First-principles data

Compound	Symmetry	System	Method	Result
CaLaAgSi<sub>3</sub>	Fmmm	Sb-on-Si substitution (site 1 of 2), 1 in 12	HISS	density of states N(E) averaged over approximately E<sub>F</sub> ± 0.4 eV 0.304 states/eV per atom
TiVO<sub>4</sub> (0 1 0) surface	P2<sub>1</sub>/m	5.5 Å film	r²SCAN	net magnetic moment μ 0.17 Bohr magnetons per atom
MnCr2SnO6	R3	In substituting for Mn, 1 in 4	r²SCAN	total spin moment per cell 9.926 μ_B; largest single-site spin moment (m<sub>max</sub>) 4.273 μ_B
Fe<sub>2</sub>O<sub>3</sub>	R-3c	Be-on-Fe substitution, 25% Be	PBEsol	length of lattice vector a 4.655 Å; c-axis length 13.22 Å; doped-site bond distance d<sub>avg</sub>, averaged over the 6 nearest neighbours 2.042 Å; atomic volume change ΔΩ/Ω<sub>0</sub> -2.308 %
Cu<sub>11</sub>Al (10-10) surface	P-62m	3.8 Å film	HSEsol	computed band gap E<sub>g</sub> 0.00 eV
La<sub>8</sub>IrPt<sub>5</sub>	I-4	neutral Ir on the Pt site (site 2 of 2), 28-atom cell, from the pure elements	PBEsol	defect formation enthalpy ΔH<sub>f</sub> 0.71 eV
NbVW<sub>2</sub>	F-43m	neutral vanadium-site vacancy, 32-atom cell, from the pure elements	PET-MAD-S 1.6 (machine-learned potential)	defect formation enthalpy ΔH<sub>f</sub> 2.94 eV
RuIr<sub>3</sub> (1 1 1) surface	Pm-3m	8.8 Å film	LDA	computed band gap E<sub>g</sub> 0.00 eV
In5AlAs6	C2	neutral As-on-In antisite (site 4 of 5), 36-atom cell	DD-r2SCANH	computed energy separation between the highest filled and lowest empty states 0.181 eV
TiV5W2	I4/mmm	-	r²SCAN	length of lattice vector a 6.120 Å; c-axis length 6.105 Å
Pd<sub>7</sub>Ag<sub>5</sub>	Pmm2	-	r²SCAN	length of lattice vector a 2.815 Å; b lattice parameter 8.410 Å; c-axis length 8.007 Å
TaPtS2Se2	Cm	-	rVV10	atomic volume 21.4 Å³ per atom
Mn<sub>3</sub>FeNi<sub>12</sub>	Cmmm	neutral Ni-site vacancy (site 4 of 5), 32-atom cell, from the pure elements	PET-OMat-S (machine-learned potential)	defect formation enthalpy ΔH<sub>f</sub> 1.82 eV
Sc6As2S	C2/m	(110) surface, 14.1 Å film	r²SCAN	density of states N(E) averaged over approximately E<sub>F</sub> ± 0.2 eV 1.107 states/eV per atom
TiCo<sub>6</sub>Al	P4/mmm	neutral Co-site vacancy (next to 2 Al, 8 Co and 2 Ti), 32-atom cell	PBEsol	average nearest-neighbor outward relaxation at the defect site -0.016 Å; largest displacement magnitude among host-lattice atoms 0.121 Å
Zr<sub>2</sub>Pd<sub>9</sub>Cu	P4/mmm	Ti-on-Zr substitution, 1 in 4	PBEsol	substitution energy 0.73 eV